At the r2SCAN+rVV10 level, amorphous Ge14Se86 (remark: a learned potential made the glass) shows a high-frequency relative permittivity (ε∞) of 6.81 and a static relative permittivity of 8.41.
According to r2SCAN+rVV10, amorphous Si42Al34Sr24 oxide (remark: a learned potential made the glass) has a high-frequency relative permittivity (ε∞) of 2.54 and a static relative permittivity of 7.93.
At the r2SCAN+rVV10 level, a-Si0.76Al0.24O0.629N0.834 (remark: a learned potential made the glass) shows a Born effective charge averaged over Al atoms of 2.81 e, a Born effective charge averaged over N atoms of -2.28 e, a Born effective charge averaged over O atoms of -1.93 e and a Born effective charge averaged over Si atoms of 3.20 e.
According to r2SCAN+rVV10, a-Se50Te50 (remark: a learned potential made the glass; this method failed its lab check; its conductivities tend to be low) has an Allen-Feldman thermal conductivity at 600 K of 0.143 W/m·K.